Crystal & Case & Method & Remark & Result \\
\hline
gas-phase reaction Ru(chd)(CO)2 + Si(CH3)(OSiH3)3 → Ru(Si(OSiH3)3)(CH3)(chd)(CO)2 & second reactant: a molecular model of a methyl; surface modeled: a low-k organosilicate; chd: 1,3-cyclohexadiene & ωB97X-D3(BJ) & - & Hirshfeld charge q_Ru in reactant 1 0.30 e; length of the silicon–carbon bond that reacts in the second reactant 1.84 Å; Mayer bond order of the reacting Si-C bond in the second reactant 1.22; Si Hirshfeld charge (reaction site, second reactant) 0.57 e \\
the gas-phase oxidative addition Ru(dmbd)(CO)2 + Si2H6 → Ru(SiH3)2(dmbd)(CO)2 & dmbd: 2,3-dimethylbutadiene & ωB97X-D3(BJ) & - & Hirshfeld charge q_Ru in reactant 1 0.30 e; d(Si–Si) of the reacting bond in the second reactant 2.33 Å; Mayer bond order of the reacting Si–Si bond in the second reactant 0.95; Si Hirshfeld charge (reaction site, second reactant) 0.2 e \\
the gas-phase oxidative addition Ru(tmm)(CO)2 + SiH2Cl2 → RuH(SiHCl2)(tmm)(CO)2 & tmm: trimethylenemethane & ωB97X-D3(BJ) & - & Hirshfeld charge q_Ru in reactant 1 0.34 e; length of the silicon–hydrogen bond that reacts in the second reactant 1.47 Å; Mayer bond order of the reacting Si-H bond in the second reactant 0.94; Hirshfeld charge of the silicon atom in the second reactant 0.35 e \\
the gas-phase oxidative addition RuCl2(CO)2 + NH3 → RuH(NH2)Cl2(CO)2 & - & ωB97X-D3(BJ) & - & Hirshfeld charge q_Ru in reactant 1 0.47 e; length of the nitrogen–hydrogen bond that reacts in the second reactant 1.01 Å; Mayer bond order of the reacting N-H bond in the second reactant 1.00; Hirshfeld charge of the nitrogen atom in the second reactant -0.33 e \\
gas-phase oxidative addition Ru(PhEt) + H2O → RuH(PhEt)(OH) & PhEt: ethylbenzene & ωB97X-V & - & Hirshfeld charge q_Ru in reactant 1 0.20 e \\
gas-phase H2 activation by RuCl4 through oxidative addition to yield RuH2Cl4 & - & ωB97X-D3(BJ) & a ground state's spin is unsure & Hirshfeld charge q_Ru in reactant 1 0.51 e \\
Ru(dmbd)(CO)$_2$(g) + H$_2$O(g) → RuH(dmbd)(OH)(CO)$_2$(g) (oxidative addition) & dmbd: 2,3-dimethylbutadiene & ωB97X-D3(BJ) & - & Hirshfeld charge q_Ru in reactant 1 0.30 e; length of the oxygen–hydrogen bond that reacts in the second reactant 0.96 Å; Mayer bond order of the reacting O-H bond in the second reactant 1.00; Hirshfeld charge of the oxygen atom in the second reactant -0.33 e \\
gas-phase oxidative addition Ru(tmm)(CO)2 + HI → RuH(tmm)I(CO)2 & tmm: trimethylenemethane & ωB97X-D3(BJ) & - & Hirshfeld charge q_Ru in reactant 1 0.34 e; length of the iodine–hydrogen bond that reacts in the second reactant 1.61 Å; Mayer bond order of the reacting I-H bond in the second reactant 0.99; Hirshfeld charge of the iodine atom in the second reactant -0.06 e \\